Calculated properties

Task: estimate the r²SCAN result for Ca5Ag4Al (P4/mmm).
Answer: interband contribution to ε2 at 0.5 eV 48, interband contribution to ε2 at 0.75 eV 25, interband contribution to ε2 at 1 eV 9.1, interband contribution to ε2 at 1.25 eV 6.9, interband contribution to ε2 at 1.5 eV 6.8 and interband contribution to ε2 at 2 eV 6.9